Computed values

V4WC4O [R-3m] by PET-MAD-S 1.6 (machine-learned potential) → Hill shear modulus 127.4 GPa, Hill-averaged Young's modulus 329.5 GPa, elastic stiffness coefficient c11 447.4 GPa, elastic stiffness coefficient c12 170.7 GPa, elastic stiffness coefficient c13 185.1 GPa, elastic stiffness coefficient c33 408.8 GPa
WPd3 [Pm-3n], lattice fixed to that of WNi3 by r2SCAN → Hill shear modulus 140.3 GPa, Hill-averaged Young's modulus 395.0 GPa, elastic stiffness coefficient c11 1269 GPa, elastic stiffness coefficient c12 436.7 GPa, elastic stiffness coefficient c44 53.43 GPa, νH 0.408
Hf2OsAl3 [P6_3/mmc] by MACE-MPA-0 (machine-learned potential) → Hill shear modulus 72.50 GPa, Hill-averaged Young's modulus 190.2 GPa, elastic stiffness coefficient c11 234.7 GPa, elastic stiffness coefficient c12 129.4 GPa, elastic stiffness coefficient c13 125.0 GPa, elastic stiffness coefficient c33 296.8 GPa
paraelectric lithium tantalate by PBEsol → Hill shear modulus 103.3 GPa, Hill-averaged Young's modulus 254.4 GPa, elastic stiffness coefficient c11 293.4 GPa, elastic stiffness coefficient c12 66.52 GPa, elastic stiffness coefficient c13 104.2 GPa [measured: LiTaO3 (R3c): Young's modulus 200 GPa (approximate value); LiTaO3 (trigonal, R3c): shear modulus 92.02 GPa (298 K, Hill average of single-crystal elastic constants)]
YbBiO2 [R-3m] by MACE-MPA-0 (machine-learned potential) → Hill shear modulus 42.37 GPa, Hill-averaged Young's modulus 110.3 GPa, elastic stiffness coefficient c11 147.1 GPa, elastic stiffness coefficient c12 54.85 GPa, elastic stiffness coefficient c13 48.63 GPa, elastic stiffness coefficient c33 258.6 GPa
Mn2Co3Sn [Cmmm] by PET-OMat-S (machine-learned potential) → Hill shear modulus 86.14 GPa, Hill-averaged Young's modulus 220.2 GPa, νH 0.278, speed of sound (longitudinal, polycrystalline) 5.662 km s⁻¹, transverse wave speed cT in a polycrystalline solid 3.138 km s⁻¹, Debye temperature from elastic wave velocities 444.6 K
MgCo2Pd9 [I4/mmm] by PET-OMat-S (machine-learned potential) → Hill shear modulus 55.01 GPa, Hill-averaged Young's modulus 146.5 GPa, elastic stiffness coefficient c11 238.3 GPa, elastic stiffness coefficient c12 69.98 GPa, elastic stiffness coefficient c13 124.8 GPa, elastic stiffness coefficient c33 186.7 GPa
Pd6AuLi [P4/mmm] by PET-MAD-S 1.6 (machine-learned potential) → Hill shear modulus 39.23 GPa, Hill-averaged Young's modulus 107.6 GPa, elastic stiffness coefficient c11 165.0 GPa, elastic stiffness coefficient c12 131.8 GPa, elastic stiffness coefficient c13 123.3 GPa, elastic stiffness coefficient c33 170.0 GPa